[transition-state theory on PBEsol with r2SCAN+rVV10's prefactor] a single Cl adatom on Mo(211) (remark: the same calculation in r2SCAN+rVV10 missed its lab check on barriers): single-path hopping rate in the second most favourable direction at 25 °C = 140 s⁻¹, single-path hopping rate in the second most favourable direction at 100 °C = 19000 s⁻¹, single-path hopping rate in the second most favourable direction at 250 °C = 5e+06 s⁻¹, single-path hopping rate in the second most favourable direction at 400 °C = 1.1e+08 s⁻¹
[DFT (PBEsol)] OH-terminated amorphous InGaZnO4 (6.9 OH nm⁻²), band of the antisymmetric Si-H stretch of SiH2 bonded to two O (one mode per cell) at the reacting site after the step O-SiH2(NEt2)* + H2O → O-SiH2(OH)* + HNEt2 (earlier: SiH2(NEt2)2 binds at O-H and loses NEt2 as HNEt2), 1.2 nm² supercell (remark: not checked against measurements; one small patch, and a learned potential made the glass; the product may have lower forms): IR band intensity per simulation cell (electric field along the surface normal) = 59 km/mol
[LDA on r2SCAN+rVV10 geometries] vacuum-separated Hf0.5Zr0.5O2 (-111) slab containing 6 cation layers and constructed from the monoclinic structure (space group P21/c), alternating Hf/Zr cation planes, unpassivated, 1 Be_Hf + 1 V_O per 44 Å² surface cell, dopants in the top cation layer (remark: the same calculation in r2SCAN+rVV10 missed its lab check): Be segregation energy relative to the film center, negative when favorable = -2.067 eV per Be
[HISS] Ga on Hf's site near the interface of amorphous HfO2 on amorphous InGa3Zn2O8, 0.5 Å into the amorphous HfO2 from interface 1, at a site bonded to 6 O (remark: one site in one model; not converged with the cell's size; the same calculation in HSE06 missed its lab check): trap energy E_T − E_V for the 0/-1 transition, with respect to the a-InGa3Zn2O8 valence band = 1.77 eV
[LAK on r2SCAN geometries] amorphous gallium zinc oxide with an atomic Ga:Zn ratio of 1:1, O atom (bonded to 3 Ga; 2.66 Å from the defect) at an O vacancy (charge 0; the missing O was bonded to 2 Ga and 1 Zn; nearest metals Ga at 1.7 Å, Zn at 1.9 Å, Ga at 2.9 Å, Ga at 3.0 Å and Ga at 3.6 Å) (remark: such values missed their lab check; a learned potential made the glass; includes a lasting rearrangement of the glass): ¹⁷O quadrupole coupling C_Q (eQV_zz/h) = 4.47 MHz
[HSE06 hybrid DFT] diamond-cubic Ge, carbon–phosphorus defect pair (C_Ge–P_Ge), net spin moment: 0 μB for charge +1, 1 μB for charge 0 (remark: the pair isn't bound at some charges): ΔQ (+1/0) = 6.55 amu^½ Å, ΔR_max between charge states +1 and 0 = 0.72 Å
[a mean-field microkinetic model on RPBE//rev-vdW-DF2 (worse than guessing on published processes)] ABC-type thermal NiAl ALD on Al/Ni-terminated NiAl(110) (A = Ni(CO)4, B = Al(N(CH3)2)3, C = H2), doses: 10 Pa for 2 s then 100 Pa for 10 s then 100 Pa for 10 s, with 5 s purges (remark: this model missed its lab check; growth from the precursor alone may be false; the model has no sink for the precursor's carbon, so any that stays limits growth; unlimited, CVD-like growth from an endless supply of gas, off the film's composition): net growth per cycle (GPC) of Al at 400 °C = 2.7 atoms/nm², net growth per cycle (GPC) of Ni at 400 °C = 3000 atoms/nm²
[r2SCAN molecular dynamics] rearranged form of amorphous HfO2 with F, then modified (added HF: 1.7 per nm²), recoil ejection of HfF from the surface, kick along the outward normal to the group HfF as a whole, which has 4 Hf-F and 1 Hf-O bonds to the surface and whose Hf lies 1.84 Å below the highest atom, 1.19 nm² cell at 0 K (remark: not checked against measurements; may be off, as the trajectory didn't conserve energy well; a learned potential made the glass; the threshold for a recoil of one of its atoms alone could be quite different): ejection threshold energy, Hf leaving as HfF4 = 11.7 eV
[HSE06 on r2SCAN+rVV10 geometries] magnesium- and zirconium-codoped wurtzite AlN, with 8.33% and 8.33% of cation sites occupied, respectively, (0001) thin film, -1% epitaxial strain, one Al40Mg4Zr4N48 SQS supercell, lowest unconstrained path found for ferroelectric switching of 48 f.u. (remark: not checked against measurements): energy barrier to polarisation reversal, ΔE_b = 80.0 meV per formula unit
[r2SCAN+rVV10] 2×1-reconstructed Si0.5Ge0.5(100) surface, one Cl per dimer atom, etch step (*Ge)(*Si)SiCl2 + Cl(g) → (*Ge)SiCl3 + *Si• (Cl• breaking the Si-Si back bond; once the site has reacted with 1 Cl2), surface unit cell of 1.22 nm² (remark: not checked against measurements; includes the strain of a crowded layer; one random arrangement of the alloy; without the halogen atom's spin-orbit coupling): adsorption energy of the unreacted molecule (negative = exothermic) = -0.35 eV
[HSE06//r2SCAN+rVV10] initially bare Si(111), with adatoms and rest atoms (2×2), after adsorbing 7.8 Cl per nm², 1.53 nm² cell (remark: a rebuilt layer, which a real surface needn't reach; r2SCAN+rVV10 missed its lab check on level shifts): vacuum-level shift ΔE_vac from the unmodified surface, with the slab-interior potential as reference = 0.98 eV
[ωB97X-D3(BJ)] MoBr4 + HN(CH3)2 → Mo(N(CH3)2)Br3 + HBr (protonolysis, gas phase): Mo-N distance (new bond, first product) = 1.85 Å, MBO of the newly formed Mo–N bond in product 1 = 1.22, Hirshfeld atomic charge of molybdenum in product 1 = 0.53 e, length of the new hydrogen–bromine bond in the second reaction product = 1.42 Å, Mayer bond order of the new H-Br bond in the second product = 0.99
[r2SCAN+rVV10 on rescaled r2SCAN geometries] Ti5Si3 (space group P63/mcm), S trapped at a vacancy of Si, S next to 9 Ti and 2 Si, including the vacancy's formation, S taken from H2S with release of H2, removed Si referred to the pure element (remark: not checked against measurements): heat of solution without zero-point correction = -0.82 eV, ΔE_sol (with r2SCAN ZPE correction) = -0.91 eV
[harmonic transition-state theory on optB88-vdW//rev-vdW-DF2] the reaction Al(C2H5)3Cl* + Cu* → Al(C2H5)2Cl* + Cu(C2H5)* on Al/Cu-terminated η2-CuAl(001) (axes b < c < a) (remark: the same calculation in rev-vdW-DF2 missed its lab check on barriers; the saddle is only one stage's, and another may be higher; DFT didn't follow the whole path): log10 of the forward rate coefficient in s⁻¹ per surface site at 200 °C, for unit coverages of the reactants = 6.2, log10 of the forward rate coefficient in s⁻¹ per surface site at 300 °C, for unit coverages of the reactants = 7.4, log10 of the forward rate coefficient in s⁻¹ per surface site at 400 °C, for unit coverages of the reactants = 8.2, log10 of the site-normalized backward rate constant in s⁻¹ at unit coverages, 300 °C = 1.7
[r2SCAN meta-GGA] amorphous oxide with a metal composition of In:Ga:Zn = 5:1:3, Zn atom (bonded to 5 O; 3.63 Å from the defect) at an O vacancy (charge 0; the missing O was bonded to 1 In, 1 Ga and 1 Zn; nearest metals Ga at 1.4 Å, Zn at 1.6 Å, In at 2.1 Å, Zn at 3.3 Å and Zn at 3.4 Å) (remark: such values missed their lab check; a learned potential made the glass): ⁶⁷Zn C_Q = 22.4 MHz, η_Q = 0.63
[transition-state theory with Eckart tunneling on r2SCAN-D4//ωB97X-D3(BJ)] Ti(CH3)Cl3 + CH3CH(CH3)OH → Ti(CH3CH(CH3)O)Cl3 + CH4 (protonolysis, gas phase) (remark: the same calculation in ωB97M-V missed its lab check on rates): log10 of the bimolecular rate constant in cm³/(molecule·s) at 100 °C (high-pressure limit) = -17.0, log10 of the bimolecular rate constant in cm³/(molecule·s) at 200 °C (high-pressure limit) = -16.8, log10 of the bimolecular rate constant in cm³/(molecule·s) at 300 °C (high-pressure limit) = -16.7, log10 of the bimolecular rate constant in cm³/(molecule·s) at 400 °C (high-pressure limit) = -16.5
[ωB97M-V/SMD//B3LYP-D4] aqueous F⁻ etching of the Si-N bond in the Si(NH2)2-NH segment of the cyclic silicon nitride model cluster Si(NH2)2NH(SiH2NH)3, extra explicit waters: 3, etchant: 1 M, mechanism: associative, path: alternative to the lowest found (remark: this method missed its lab check; ωB97M-V's Si-N barriers are far below those from measured etch rates): free energy of activation ΔG_act (25 °C, max. rise from reactants or any prior minimum) = 91.8 kJ mol⁻¹
[PBEsol on r2SCAN+rVV10 geometries] short-circuited W(110)/Hf0.5Zr0.5O2(001)/W(110) capacitor with a polar Pca2_1 film, film of 8 cation layers, cation-ordered alloy, lattice-matched bcc W, sharp interfaces and one domain, cubic fluorite as the P = 0 reference, first metal plane of the top electrode made of Ti, P up, toward the top interface (remark: not checked against measurements; a band edge is near the Fermi level in r2SCAN+rVV10, so carriers may spill into the film; electrons in the film probably pin an interface's barrier): shift of the top interface's electron barrier from the unmodified interface's = -1.49 eV
[ωB97M-V/SMD//B3LYP-D4 with 12 explicit outer waters plus a DLPNO-CCSD(T) correction found without them] solution-phase equilibrium [Au(C3H4N2)(H2O)]⁺ ⇄ [Au(C3H4N2)(OH)] + H⁺ (solvent: water), ligand, in any protonation state: pyrazole (remark: the same calculation in ωB97M-V/SMD missed its lab check; the method's mean absolute error on like measurements is 1.9 log units): acid dissociation constant (pKa) at 25 °C = 5.0
[RPBE//r2SCAN+rVV10] β-phase Si3N4(0001) at coverages of 6.0 NH2 nm⁻² and 6.0 NH nm⁻², reaction N-Ti(NMe2)3* + N2H4 → N-Ti(NMe2)2(NHNH2)* + HNMe2 (co-reactant's ligand exchange; following N-H* + Ti(NMe2)4 → N-Ti(NMe2)3* + HNMe2; the grafted Ti is bonded to one NH of the surface), 1.50 nm² surface cell (remark: r2SCAN+rVV10 missed its lab check on barriers): activation energy from the adsorbed state = 0.76 eV, energy of the activated complex with the isolated reactants taken as zero = 1.04 eV, reverse barrier from the adsorbed products = 0.24 eV, overall energy barrier including desorption (largest rise from any state to a subsequent one) = 1.04 eV
[r2SCAN meta-GGA] amorphous In-Ga-Zn oxide (In:Ga:Zn = 10:1:1), nearest metal to an H on metal at an O vacancy holding one H (charge -1; with two electrons trapped on metals) (remark: such values missed their lab check, which had only other elements; a learned potential made the glass; most sites may ionize in a larger cell; some sites aren't minima in HSE06; some sites include a lasting rearrangement of the glass; most sites are probably less stable than at charge +1): ¹¹⁵In C_Q magnitude (mean of 17 In sites) = 246 MHz, smallest absolute ¹¹⁵In quadrupole coupling constant C_Q among 17 sites where the atom is In = 69 MHz, magnitude of the ¹¹⁵In NQCC C_Q, highest of 17 In-occupied sites = 437 MHz, 1σ spread in the magnitude of C_Q(¹¹⁵In) across 17 In sites = 104 MHz, size of the quadrupole coupling C_Q of ¹¹⁵In, mean over the 11 sites where it's bonded to 4 O and 1 H = 253 MHz, size of the quadrupole coupling C_Q of ¹¹⁵In, mean over the 6 sites where it's bonded to 5 O and 1 H = 233 MHz
[HISS] bixbyite In2O3 (space group Ia-3, No. 206), tin–vacancy defect pair (Sn_In–V_In), In sites: CN = 6 to O, d_avg = 2.18 Å, and CN = 6 to O, d_avg = 2.19 Å, M = 1 μB (q = -1), 0 μB (q = -2), metastable at q = -2 (remark: one charge is never the lowest (negative U); such values missed their lab check): reorganisation energy λ for q = -1, starting at the q = -2 equilibrium geometry = 1.20 eV, mean number of phonons emitted (Huang–Rhys factor) on relaxing in charge state -1 from the charge -2 geometry = 34, effective phonon frequency ħΩ for charge state -1 in the -1/-2 configuration coordinate diagram = 32 meV, reorganisation energy λ for q = -2, starting at the q = -1 equilibrium geometry = 1.30 eV, mean number of phonons emitted (Huang–Rhys factor) on relaxing in charge state -2 from the charge -1 geometry = 33, effective phonon frequency ħΩ for charge state -2 in the -1/-2 configuration coordinate diagram = 37 meV
[BEEF-vdW on rescaled rev-vdW-DF2 geometries] interstitial S in the Pd(111) subsurface, S in its lowest-energy position at depths up to 2.15 Å, 1.7 atoms nm⁻² (remark: the same calculation in rev-vdW-DF2 missed its lab check on pure metals; a host atom moved far off its site): absorption energy (S referenced to gas-phase H2S − H2, negative = exothermic) = -0.55 eV, energy relative to the S adatom = 1.03 eV
[r2SCAN+rVV10 on r2SCAN geometries] Ti atom dissolved interstitially in amorphous Al3O3N, q = 0, average of the lowest-energy sites of the cells (remark: not checked against measurements; a learned potential made the glass): dissolution energy relative to bulk Ti = 1.72 eV, solution energy relative to a free Ti atom = -3.15 eV
[PBE0-D3(BJ)/SMD//B3LYP-D4] the aqueous cleavage of the Zr-N bond of ZrF3-NH2 (a cluster model of the oxidised surface of a nitride of Zr) by HF, 3 further explicit waters, etchant at 1 mol/L, a path on which the metal first binds the new group (remark: this method missed its lab check; includes the metal's uptake of water; the metal may hold too few waters): Gibbs free energy of the reactant complex relative to the separated reactants at 25 °C = -130.7 kJ mol⁻¹, free energy of TS1 (Zr–F formation with H transfer) relative to the isolated reactants at 25 °C = -88.1 kJ mol⁻¹, Gibbs free energy change from the separated reactants to the bond-intact intermediate bearing a new non-water ligand on the metal center at 25 °C = -163.3 kJ mol⁻¹, free energy of the second transition state (Zr–N bond breaking) relative to the isolated reactants at 25 °C = -117.4 kJ mol⁻¹, ΔG of the product complex vs. separated reactants (25 °C) = -168.1 kJ mol⁻¹
[HSE06 hybrid DFT] monoclinic ZrO2 (space group P21/c), Nb on Zr's site next to Sr on Zr's site, in its lowest form at each charge (remark: the supercell may bias an open shell's anisotropy; it may have changed its form; not checked against measurements): change in defect formation energy at -2% biaxial strain in the (001) plane for charge state -2, with the Fermi level at the VBM = 582 meV
[HSE06 hybrid DFT] Al_Si near the SiO2/Al0.25Ga0.75N polar-face interfaces, 5.9 Å into a-SiO2 from interface 1, where SiO2 meets the metal-polar (0001) face of Al0.25Ga0.75N, site with 4 bonds to O (remark: one site in one model; this method missed its lab check): E(0/-1) − E_V, with E_V of Al0.25Ga0.75N = 0.64 eV, (0/-1) charge transition level below the CBM of Al0.25Ga0.75N = 3.08 eV, trap energy E_T − E_V for the 0/-1 transition, with respect to the a-SiO2 valence band = 1.67 eV, E_c − E(0/-1), amorphous SiO2 = 5.81 eV
[r2SCAN meta-GGA] Mo3Al (space group Pm-3n, No. 223), calcium diffusion via vacancies, occupying the Mo lattice site, associated with a missing Mo atom: q_Bader(Ca) at the transition state = 1.05 e, magnetic moment of Ca at the transition state = 0 Bohr magnetons, relaxation volume ΔV_rel at the transition state = 8.5 Å³, shortest Ca-Mo interatomic distance at the saddle point = 2.57 Å, shortest Ca-Al interatomic distance at the saddle point = 2.79 Å
[r2SCAN+rVV10] TiO2-terminated tetragonal SrTiO3 (001), originally clean, after adsorbing 2.5 HF per square nanometre, surface unit cell of 1.21 nm² (remark: a rebuilt layer, which a real surface needn't reach): number of cleaved back bonds in the supercell = 6
[r2SCAN+rVV10] hydroxylated (101) face of α-cristobalite SiO2 with 4.9 OH nm⁻² present as single silanols, band of the O-H stretch of weakly hydrogen-bonded OH bonded to Si (2 modes per cell) at the reacting site after the step O-SiMe3* + ZrCl4 → O-ZrCl3* + SiMe3Cl (earlier: SiMe3(NMe2) binds at O-H and loses NMe2 as HNMe2), 1.6 nm² supercell (remark: such values missed their lab check in r2SCAN+rVV10; the product may have lower forms): intensity-weighted band centre (harmonic) = 3783 cm^-1, harmonic frequency with H replaced by D = 2756 cm^-1
[binary-encounter-Bethe (BEB) theory on G0W0 levels//ωB97X-D3(BJ)] gaseous ReCl3, name: rhenium trichloride (remark: not checked against measurements): total electron impact ionisation cross-section at 70 eV = 15.8 Å², total electron impact ionisation cross-section at 100 eV = 15.1 Å², total electron impact ionisation cross-section at 200 eV = 11.7 Å², total electron impact ionisation cross-section at 500 eV = 6.75 Å², total electron impact ionisation cross-section at 1000 eV = 4.06 Å²
[r2SCAN meta-GGA] F-for-O substitution in amorphous In-Zn oxide with 2 In to every 1 Zn, at an O site with original In–O bond lengths of 2.05, 2.11 and 2.13 Å (remark: a learned potential made the glass; not checked against measurements; one site in one model; includes a lasting rearrangement of the glass): Fermi level, counted upwards from the conduction band minimum, at which the ion takes two electrons and parts into a neutral O vacancy and a distant ion (charge +1) = 0.86 eV